DFT results

compound, system, method, remark, interlayer binding energy of the bilayer [J m-2]
MoSe₂ (molybdenum selenide), "two-dimensional (2D) nanosheet, double layer, 180° relative rotation, Se facing a hollow of the other layer", PET-OMat-S+D3(BJ) (machine-learned potential), -, 0.517
BiSbTe₃, "two-dimensional (2D) nanosheet, bilayer, parallel stacking, Te over Sb", PET-OMAD-S+D3(BJ) (machine-learned potential), -, 0.647
GaSe (gallium selenide), "two-dimensional (2D) nanosheet, bilayer, parallel stacking, Se over Se", PBEsol+D3(BJ), -, 0.316
WS₂ (tungsten sulfide), "two-dimensional (2D) nanosheet, double layer, interlayer rotation 180°, S–S eclipsed across the interface", r2SCAN+rVV10, -, 0.218
Sb2Te3, "sheet, two layers, turned 180°, Te over Te", PBE+D3(BJ), -, 0.239
BSb, "sheet, two layers, parallel, Sb over Sb", DFT-LDA, -, 0.069
WSeTe, "two-dimensional (2D) nanosheet, bilayer, parallel stacking, Te over W", PBE+D3(BJ), -, 0.563
Bi₂S₃ (bismuth sulfide), "two-dimensional (2D) nanosheet, bilayer, parallel stacking, S over Bi", rev-vdW-DF2, -, 0.264
ZrSSe, "two-dimensional (2D) nanosheet, bilayer, 180° twist, S on top of Se", DFT-LDA, -, 0.116
BiSbSe₂Te, "two-dimensional (2D) nanosheet, double layer, interlayer rotation 180°, Se–Se eclipsed across the interface", DFT-LDA, -, 0.108
GaS (gallium sulfide), "two-dimensional (2D) nanosheet, two stacked monolayers, same orientation, sulfur over hollow sites", PBE+D3(BJ), -, 0.279
SbBiSeTe2, "sheet, two layers, turned 180°, Te over Te", PBE+D3, -, 0.206
BiSbSe3, "sheet, two layers, parallel, Se over Se", hybrid DFT (HSE06), doubtful: it includes the strain energy of another functional's geometry, -0.040
Bi₂SeTe₂, "two-dimensional (2D) nanosheet, bilayer, parallel stacking, Te over Bi", PBE+D3(BJ), -, 0.372
MoTe2, "sheet, two layers, turned 180°, Te over Mo", DFT-LDA, -, 0.260
SnO₂ (tin oxide), "two-dimensional (2D) nanosheet, bilayer, parallel stacking, O over O", PBE+D3(BJ), -, 0.193